## Ca4ZnPb2 (R-3m)
N12 results
V/N: 31 Å3/atom

## C26H10N4 (P-1), at 6 gigapascals
PET-OMat-S+D3(BJ) (machine-learned potential) results
remark: without LO-TO splitting
ω_max(Γ): 3196 cm^-1

## BeHg3SeTe3 (Amm2), at 3 gigapascals
DFT (r2SCAN) results
strong-absorption onset (α = 10 μm⁻¹): 1.840 eV
reflectivity at 589 nm: 36.53 %
589 nm refractive index: 3.789
589 nm extinction coefficient: 0.971
193 nm refractive index: 1.889
193 nm extinction coefficient: 2.078

## Cd5Hg2Se2Te5 (R3m)
AK13 results
calculated band gap: 0.4 eV

## C5H7N11O6 (P-1), at 3 GPa
DFT-LDA results
calculated minimum vertical band gap: 1.465 eV

## V3PbC (Cmcm), at 4 GPa
OFR2 results
V/N: 14 Å3/atom

## LaLu2O4 (Cmcm)
LDA (VWN) results
calculated band gap: 0.0 eV

## TlGaSSe (P3m1)
r²SCAN+D3(BJ) results
V/N: 26 Å3/atom

## In3Pd2PtTa3 (P-62m)
hybrid DFT (HSE06) results
formation energy per atom: -0.2 eV/atom

## BeCd5Se6 (P3m1)
MS0 results
calculated minimum vertical band gap: 1.164 eV

## HgI (I4/mmm), -3% equibiaxial strain in (001)
evGW0@r²SCAN results
calculated minimum vertical band gap: 3.083 eV

## Ga4MnMo3 (P4/mmm)
PET-OMat-S (machine-learned potential) results
remark: not the ground state
Hill-averaged shear modulus GH: 41.21 GPa
E_Hill: 112.3 GPa
second-order elastic constant C11: 154.7 GPa
second-order elastic constant C12: 136.4 GPa
second-order elastic constant C13: 96.86 GPa
second-order elastic constant C33: 264.2 GPa

## COS (R3m), +1% equibiaxial strain in (10-10)
rVV10 results
average electron effective mass: 1.45 m_0

## O12ReW3 (I4mm)
WC results
near-Fermi-level density of states (DOS, window half-width ≈ 0.4 eV): 0.144 states/eV per atom

## Hg3Se5TeZn3 (P3m1)
PBEsol+D3 results
calculated band gap: 0.0 eV

## Co2Ge2Y (I4/mmm)
DFT (PBEsol) results
minimum optical phonon frequency ω_min at the Γ point (imaginary modes negative): 145.0 cm^-1